TlHg2AgS4 (I-42m) by r²SCAN → formation energy -0.24 eV/atom
GaCa5Ge2 (I4/mcm), silicon dopant on a germanium site, 1 in 8 by HSE06 (remark: doubtful: it includes the strain energy of another functional's geometry) → substitution energy 0.38 eV
(100) GaCuPt2Sr surface (I-4m2), 8.3 Å film by r²SCAN+SOC → electron work function 3.63 eV
PdCs2H2 (Pnnm), neutral vacant cesium site, 30-atom cell, from the pure elements by LDA (remark: doubtful: it includes the strain energy of another functional's geometry) → defect formation enthalpy ΔH_f 2.76 eV
gamma-calcium sulfate (P6_422), yttrium dopant on a calcium site, 1 in 6 by r²SCAN+rVV10 → substitution energy 2.17 eV
(110) Pt8Mg surface (I4/mmm), 5.9 Å film by rev-vdW-DF2 → electronic density of states near the Fermi level (within about 0.2 eV) 1.359 states/eV per atom
WCaRa2O6 (Fm-3m) by PBEsol → K_0 121 GPa
SnPd14Sb (P4/mmm), neutral tin on the palladium site (site 4 of 5), 32-atom cell, from the pure elements by PBEsol → defect formation enthalpy ΔH_f -2.19 eV
RbCrCl3 (C2/c), (110) surface, 12.0 Å film by PBEsol (remark: not the ground state) → largest on-site spin moment 3.477 μ_B
MnLa2BaS5 (I4/mcm), zirconium dopant on a lanthanum site, 1 in 8 by r²SCAN (remark: not the ground state) → calculated largest eigenvalue gap in the neighborhood of the Fermi level 0.382 eV, calculated energy of the lowest unoccupied state relative to the highest occupied state 0.105 eV
Ni2Co (C2/c) by r²SCAN → net magnetization 1.10 μB/atom
ZnHf3O (Cmcm), indium dopant on a zinc site, 1 in 6 by r²SCAN → substitution energy 0.45 eV
(11-20) Fe5Mn3 surface (R-3m), 4.8 Å film by r²SCAN (remark: doubtful: it includes the strain energy of another functional's geometry) → surface energy γ 0.95 J/m2
Ti2Ga (Cmcm), (001) surface, 9.1 Å film by r²SCAN+SOC → electron work function 4.35 eV
Rb2TeBr4I2 (I4/m) by HSE06 → hole eff. mass (directional harmonic avg.) 1.184 m0
WTa2Zr2C5 (C2/m), neutral hydrogen interstitial, 30-atom cell by r²SCAN → maximum host-atom displacement 0.156 Å